Calculated properties

TlGeCl3 in P21/m
functional: r2SCAN+rVV10
formation energy per atom: -1.10 eV per atom

Ag2TiNbSe4 in Cm
functional: r2SCAN+rVV10
formation energy per atom: -0.76 eV per atom

NaScTi2Se2S4 in C2/m
functional: r2SCAN meta-GGA
B0: 30 GPa

Hf₃GaYGdN₃ in C2/m, (10-1)-oriented surface
functional: r2SCAN meta-GGA
work function Φ: 3.84 eV

magnesium gallium oxide (Mg₃Ga₄O₉) in C2/m, (100)-oriented surface
functional: r2SCAN meta-GGA
E_surf: 0.88 J/m2

orthorhombic Ta₂ZnO₆, neutral vacant O site (Vac(O)), under oxygen-rich conditions
functional: r2SCAN meta-GGA
formation enthalpy: 5.36 eV

intermetallic PtCu₇ in Fm-3m
functional: r2SCAN meta-GGA
calculated Eg: 0.00 eV

chromium aluminum carbide (CrAl₂C₂) in C2, (30-1)-oriented surface
functional: r2SCAN meta-GGA
E_surf: 1.72 J/m2

beryllium indium sulfide (BeIn₂S₄) in Pc
functional: r2SCAN+rVV10
modulus of elasticity in shear: 24 GPa
elastic modulus: 61 GPa

vanadium tungsten aluminum carbide (V₂W₂AlC₃) in P6₃/mmc
functional: r2SCAN meta-GGA
B0: 252 GPa

tantalum technetium boride (Ta₂TcB₂) in Cmmm
functional: r2SCAN meta-GGA
net magnetic moment μ: 0.00 μ_B/atom

intermetallic Mg₂Zn in P-3, (0001)-oriented surface
functional: the study of adsorption in HSE06+D4 (starting from r2SCAN's structures)
adsorption energy of chlorine from HSE06 with the D4 dispersion correction: -1.74 eV